Calculated properties

DFT (PBE) predicts that AsLiO<sub>4</sub>Pd<sub>2</sub> (P4/nmm, #129) has a volume of 13.0 Å³/atom.